Relaxed structures from a DFT study of Mo substituting for Al at the Σ5 (310)[001] symmetric tilt grain boundary in L12 Al3Sc

They can include metastable forms and reference structures, such as a clean host or a free molecule. Learned potentials proposed many of the starting structures, and made any amorphous part.

A bicrystal and its third vector (Al131MoSc44), relaxed in r2SCAN:
176
Lattice="8.1732 0 0 4.0866 12.923 0.0053 0 0.012 29.1213" pbc="T T T"
Al 3.064 8.681 0.649
Al 7.152 8.681 0.649
Al 3.065 2.184 0.864
Al 7.151 2.184 0.864
Al 1.021 0.28 1.241
Al 5.108 0.282 1.246
Al 5.108 6.674 1.205
Al 9.195 6.672 1.207
Al 3.064 4.717 1.86
Al 7.152 4.717 1.86
Sc 7.151 11.266 1.945
Sc 11.239 11.266 1.945
Al 5.108 9.312 2.427
Al 9.195 9.312 2.431
Al 1.021 2.928 2.501
Al 5.108 2.923 2.503
Sc 3.065 7.357 3.214
Sc 7.151 7.358 3.214
Al 3.067 0.92 3.254
Al 7.149 0.92 3.254
Al 9.195 11.909 3.849
Al 5.108 5.432 3.852
Al 9.195 5.434 3.853
Al 5.108 11.907 3.851
Sc 3.064 3.521 4.534
Sc 7.152 3.521 4.534
Al 7.151 9.951 4.488
Al 11.239 9.951 4.488
Al 1.021 1.566 5.15
Al 5.108 8.018 5.145
Al 9.195 8.019 5.144
Al 5.108 1.566 5.154
Al 3.064 6.084 5.81
Al 7.152 6.084 5.81
Sc 7.15 12.545 5.786
Sc 11.239 12.545 5.786
Al 5.108 10.597 6.434
Al 9.195 10.597 6.432
Al 5.108 4.152 6.467
Al 9.195 4.154 6.468
Al 3.064 2.206 7.105
Al 7.152 2.206 7.105
Sc 3.066 8.658 7.104
Sc 7.15 8.658 7.104
Al 1.021 0.269 7.73
Al 5.108 0.267 7.731
Al 5.108 6.723 7.742
Al 9.195 6.725 7.74
Sc 3.063 4.788 8.417
Sc 7.153 4.788 8.417
Al 7.157 11.245 8.372
Al 11.232 11.245 8.372
Al 5.108 9.296 9.041
Al 9.195 9.289 9.041
Al 1.021 2.844 9.059
Al 5.108 2.845 9.061
Sc 3.071 0.895 9.662
Sc 7.146 0.895 9.662
Al 3.062 7.361 9.74
Al 7.155 7.361 9.74
Al 5.108 11.903 10.301
Al 9.195 11.891 10.347
Al 5.108 5.463 10.356
Al 9.195 5.472 10.36
Sc 7.155 9.952 10.912
Sc 11.234 9.952 10.912
Al 3.066 3.435 11.008
Al 7.15 3.435 11.008
Al 1.021 1.505 11.64
Al 5.108 1.489 11.664
Al 5.108 8.063 11.756
Al 9.195 8.069 11.763
Al 7.141 12.474 12.305
Al 11.249 12.474 12.305
Sc 3.07 6.023 12.365
Sc 7.147 6.023 12.365
Al 5.108 4.024 12.676
Al 9.195 4.037 12.681
Al 5.108 10.658 12.787
Al 9.194 10.642 12.907
Sc 3.063 2.225 13.787
Sc 7.153 2.225 13.787
Al 1.021 0.18 14.027
Al 5.108 0.12 14.074
Al 5.108 6.823 14.181
Al 9.195 6.754 14.202
Sc 3.04 8.965 14.17
Sc 7.176 8.964 14.17
Al 9.194 4.21 15.22
Al 5.108 4.25 15.207
Al 5.108 10.756 15.452
Mo 9.195 10.799 15.605
Al 3.077 6.26 15.767
Al 7.139 6.26 15.767
Al 7.182 12.586 15.776
Al 11.207 12.586 15.776
Al 5.108 8.224 16.424
Al 9.195 8.258 16.412
Sc 1.021 1.63 16.49
Sc 5.108 1.646 16.495
Al 3.06 3.614 16.989
Al 7.156 3.614 16.989
Al 7.161 10.049 17.079
Al 11.228 10.049 17.08
Sc 9.195 5.607 17.747
Sc 5.108 5.565 17.777
Al 5.108 12.024 17.83
Al 9.195 12.03 17.854
Al 3.057 1.037 18.412
Al 7.159 1.037 18.412
Al 3.071 7.527 18.382
Al 7.145 7.527 18.382
Al 1.021 2.996 19.024
Al 5.108 2.991 19.04
Sc 5.108 9.436 19.078
Sc 9.195 9.433 19.076
Al 3.058 4.933 19.689
Al 7.158 4.933 19.689
Al 7.14 11.381 19.725
Al 11.249 11.381 19.725
Sc 5.108 0.401 20.347
Sc 1.021 0.413 20.367
Al 5.108 6.876 20.358
Al 9.195 6.87 20.363
Al 3.066 2.351 20.981
Al 7.15 2.351 20.981
Al 3.065 8.792 21.021
Al 7.151 8.792 21.021
Sc 5.108 4.299 21.649
Sc 9.195 4.289 21.653
Al 5.108 10.734 21.661
Al 9.195 10.734 21.666
Al 3.063 6.227 22.293
Al 7.153 6.227 22.293
Al 7.152 12.679 22.287
Al 11.237 12.679 22.287
Al 1.021 1.707 22.923
Al 5.108 1.706 22.919
Sc 5.108 8.156 22.975
Sc 9.195 8.158 22.977
Al 3.065 3.658 23.592
Al 7.151 3.658 23.592
Al 7.151 10.098 23.619
Al 11.238 10.098 23.619
Sc 5.108 12.056 24.219
Sc 9.195 12.054 24.226
Al 5.108 5.59 24.29
Al 9.195 5.589 24.294
Al 3.065 1.052 24.852
Al 7.151 1.052 24.852
Al 3.065 7.481 24.914
Al 7.151 7.481 24.913
Sc 1.021 2.991 25.459
Sc 5.108 2.994 25.458
Al 5.108 9.508 25.561
Al 9.195 9.511 25.564
Al 7.151 11.429 26.198
Al 11.238 11.429 26.198
Al 3.064 4.887 26.313
Al 7.152 4.887 26.313
Al 1.021 0.471 26.866
Al 5.108 0.473 26.869
Sc 5.108 6.926 26.916
Sc 9.195 6.929 26.915
Al 3.066 8.913 27.236
Al 7.15 8.913 27.236
Al 3.065 2.285 27.337
Al 7.151 2.285 27.337
Sc 5.108 10.722 28.345
Sc 9.195 10.721 28.345
Al 7.152 12.764 28.576
Al 11.237 12.764 28.576
Sc 5.108 4.017 28.691
Sc 9.195 4.012 28.695
Al 3.064 6.149 28.74
Al 7.152 6.149 28.74

A bicrystal and its third vector (Al65MoSc22), relaxed in r2SCAN:
88
Lattice="4.0866 0 0 0 12.923 0.0022 0 0.0049 29.1444" pbc="T T T"
Al 3.065 8.686 0.651
Al 3.065 2.183 0.868
Al 1.021 0.286 1.243
Al 1.022 6.68 1.209
Al 3.065 4.72 1.864
Sc 3.065 11.275 1.946
Al 1.021 9.318 2.43
Al 1.021 2.931 2.507
Sc 3.065 7.362 3.219
Al 3.065 0.926 3.26
Al 1.022 5.439 3.857
Al 1.022 11.914 3.854
Sc 3.065 3.526 4.54
Al 3.065 9.956 4.491
Al 1.022 8.024 5.149
Al 1.022 1.57 5.16
Al 3.065 6.089 5.817
Sc 3.065 12.548 5.792
Al 1.022 10.602 6.439
Al 1.022 4.156 6.475
Al 3.065 2.208 7.111
Sc 3.065 8.663 7.108
Al 1.022 0.269 7.738
Al 1.022 6.728 7.748
Sc 3.065 4.791 8.425
Al 3.065 11.249 8.382
Al 1.022 9.297 9.049
Al 1.022 2.845 9.067
Sc 3.065 0.9 9.662
Al 3.065 7.365 9.748
Al 1.022 5.467 10.365
Al 1.022 11.901 10.355
Sc 3.065 9.95 10.924
Al 3.065 3.434 11.015
Al 1.022 1.48 11.664
Al 1.022 8.065 11.767
Al 3.065 12.48 12.295
Sc 3.065 6.022 12.366
Al 1.022 4.024 12.69
Al 1.022 10.632 12.915
Sc 3.065 2.216 13.791
Al 1.022 0.114 14.082
Al 1.022 6.753 14.206
Sc 3.065 8.964 14.201
Al 1.022 4.195 15.231
Mo 1.022 10.774 15.626
Al 3.065 6.235 15.776
Al 3.065 12.558 15.766
Al 1.022 8.233 16.435
Sc 1.022 1.603 16.506
Al 3.065 3.596 17.01
Al 3.065 10.06 17.142
Sc 1.022 5.577 17.767
Al 1.022 12.023 17.889
Al 3.065 1.027 18.441
Al 3.065 7.518 18.391
Al 1.022 2.985 19.043
Sc 1.022 9.429 19.095
Al 3.065 4.926 19.696
Al 3.065 11.377 19.771
Sc 1.022 0.403 20.392
Al 1.022 6.867 20.378
Al 3.065 2.344 20.999
Al 3.065 8.781 21.046
Sc 1.022 4.286 21.663
Al 1.022 10.722 21.691
Al 3.065 6.218 22.313
Al 3.065 12.671 22.314
Al 1.022 1.7 22.946
Sc 1.022 8.143 23
Al 3.065 3.65 23.613
Al 3.065 10.087 23.646
Sc 1.022 12.046 24.248
Al 1.022 5.581 24.313
Al 3.065 1.042 24.88
Al 3.065 7.471 24.938
Sc 1.022 2.984 25.485
Al 1.022 9.499 25.587
Al 3.065 11.417 26.223
Al 3.065 4.878 26.337
Al 1.021 0.462 26.894
Sc 1.022 6.915 26.94
Al 3.065 8.903 27.261
Al 3.065 2.274 27.363
Sc 1.021 10.712 28.371
Al 3.065 12.752 28.6
Sc 1.021 4.002 28.721
Al 3.065 6.137 28.766
